α-quartz SiO2 (space group P3221), Al on Si's site next to F on O's site, charge +1, spin 1/2, about C1 symmetry, nucleus: O with 1 Si at 1.63 Å and 1 Al at 1.70 Å, 2.62 Å from the atom with the most spin
functional: r²SCAN on HSE06 geometries
remark: HSE06, which gave the structure, may spread the hole too far; in a test radical the isotropic part was over 25% off the all-electron value
isotropic ¹⁷O hyperfine coupling a: -30.3 MHz
axial ¹⁷O hyperfine coupling b (A∥ = a + 2b): -44.0 MHz

HfO2 (hafnium(IV) oxide) (space group Pca21), Si_Hf, charge -1, spin 1/2, about C1 symmetry, nucleus: O with 3 Hf at 2.07 to 2.19 Å, 2.55 Å from the atom with the most spin
functional: PBEsol on HSE06 geometries
remark: the electron may be partly the host's own
isotropic ¹⁷O hyperfine coupling a: -23.0 MHz
axial ¹⁷O hyperfine coupling b (A∥ = a + 2b): -3.25 MHz
quadrupole coupling eQVzz/h of ¹⁷O: 1.18 MHz
net spin on the atom (in its Voronoi cell): 0.035 electrons